Calculated properties

| compound | space group | system | method | (+1/0) thermodynamic transition level above the valence band edge [eV] | donor ionization energy (+1/0) [eV] | (0/-2) thermodynamic transition level above the valence band edge [eV] | (0/-2) thermodynamic transition level below the conduction band edge [eV] |
|---|---|---|---|---|---|---|---|
| monoclinic HfO2 | P21/c | Sn on Hf's site next to Sn on Hf's site | HSE06 | 0.20 | 5.49 | 4.45 | 1.24 |